Simulation summary

HSE06 predicts that a thin film exposing the (11-20) face of SrIn2SnO6 (about 11 Å thick (on the ordered crystal's own axes)) has an electron affinity of 4.21 eV.